Q: What does r2SCAN give for Ca6Ge2N [Fm-3m, no. 225]?
A: The elastic constant (C11) is 89.5 GPa, the elastic constant (C12) is 17.8 GPa and the elastic constant (C44) is 38.1 GPa.

Q: What does r2SCAN give for ThCr2Si2-type TlCo2Se2?
A: The elastic constant (C11) is 92.3 GPa, the elastic constant (C12) is 28.7 GPa, the elastic constant (C13) is 27.3 GPa, the elastic constant (C33) is 62.4 GPa, the elastic constant (C44) is 17.1 GPa and the elastic constant (C66) is 27.8 GPa.

Task: estimate the r2SCAN result for Sc4Ru3Rh [I4/mmm, no. 139].
Answer: elastic constant (C11) 229 GPa, elastic constant (C12) 135 GPa, elastic constant (C13) 91.2 GPa, elastic constant (C33) 272 GPa, elastic constant (C44) 48.0 GPa and elastic constant (C66) 91.1 GPa

Task: estimate the r2SCAN+U result for hulsite (Fe3O2(BO3)).
Answer: elastic constant (C11) 286 GPa, elastic constant (C12) 119 GPa, elastic constant (C13) 135 GPa, elastic constant (C22) 234 GPa, elastic constant (C23) 114 GPa and elastic constant (C33) 351 GPa

Q: What does r2SCAN give for MgFe3Rh4 [R-3m, no. 166]?
A: The elastic constant (C11) is 337 GPa, the elastic constant (C12) is 124 GPa, the elastic constant (C13) is 112 GPa, the elastic constant (C33) is 343 GPa, the elastic constant (C44) is 93.8 GPa and the elastic constant (C14) is -12.1 GPa.

Q: What does r2SCAN give for UPtGe [Pnma]?
A: The elastic constant (C44) is 49.8 GPa, the elastic constant (C55) is 67.3 GPa and the elastic constant (C66) is 46.3 GPa.

Q: What does r2SCAN+rVV10 give for CHKN4O [P21/c, no. 14]?
A: The elastic constant (C44) is 14.0 GPa, the elastic constant (C55) is 21.3 GPa, the elastic constant (C66) is 13.2 GPa, the elastic constant (C15) is 13.0 GPa, the elastic constant (C25) is 6.7 GPa and the elastic constant (C35) is 23.0 GPa.

Q: What does r2SCAN give for Ti2V2C3 [C2/m, no. 12]?
A: The elastic constant (C44) is 141 GPa, the elastic constant (C55) is 107 GPa, the elastic constant (C66) is 142 GPa, the elastic constant (C15) is -1.0 GPa, the elastic constant (C25) is -17.5 GPa and the elastic constant (C35) is -17.1 GPa.

Task: estimate the r2SCAN+U result for CeZrF7 [P21, no. 4].
Answer: elastic constant (C44) 18.1 GPa, elastic constant (C55) 18.2 GPa, elastic constant (C66) 64.5 GPa, elastic constant (C15) 5.1 GPa, elastic constant (C25) 8.2 GPa and elastic constant (C35) -7.2 GPa

Q: What does r2SCAN+rVV10 give for La3SnTe2 [Immm, no. 71]?
A: The elastic constant (C44) is 17.6 GPa, the elastic constant (C55) is 62.5 GPa and the elastic constant (C66) is 18.4 GPa.

Task: estimate the r2SCAN+rVV10 result for Ba3ScP3 [P21/c].
Answer: elastic constant (C44) 19.6 GPa, elastic constant (C55) 11.9 GPa, elastic constant (C66) 14.1 GPa, elastic constant (C15) -8.4 GPa, elastic constant (C25) -0.4 GPa and elastic constant (C35) 1.5 GPa

Task: estimate the r2SCAN result for SrCaZr2O6 [Cmmm, no. 65].
Answer: elastic constant (C44) 99.6 GPa, elastic constant (C55) 87.3 GPa and elastic constant (C66) 73.9 GPa

Q: What does r2SCAN give for Y2Ir4AlSi3 [P-4m2]?
A: The elastic constant (C11) is 240 GPa, the elastic constant (C12) is 173 GPa, the elastic constant (C13) is 146 GPa, the elastic constant (C33) is 264 GPa, the elastic constant (C44) is 65.1 GPa and the elastic constant (C66) is 75.6 GPa.

Task: estimate the r2SCAN result for La4Ge2Te [I-42d, no. 122].
Answer: elastic constant (C11) 91.5 GPa, elastic constant (C12) 19.0 GPa, elastic constant (C13) 27.7 GPa, elastic constant (C33) 94.5 GPa, elastic constant (C44) 24.4 GPa and elastic constant (C66) 21.3 GPa

Q: What does r2SCAN+rVV10 give for La4CuTe3 [Cmmm, no. 65]?
A: The elastic constant (C11) is 91.4 GPa, the elastic constant (C12) is 23.7 GPa, the elastic constant (C13) is 59.9 GPa, the elastic constant (C22) is 126 GPa, the elastic constant (C23) is 22.0 GPa and the elastic constant (C33) is 87.0 GPa.

Q: What does r2SCAN give for Ti4NbBi4 [I4/m, no. 87]?
A: The elastic constant (C11) is 77.7 GPa, the elastic constant (C12) is 66.4 GPa, the elastic constant (C13) is 37.5 GPa, the elastic constant (C33) is 110 GPa, the elastic constant (C44) is 40.8 GPa and the elastic constant (C66) is 28.5 GPa.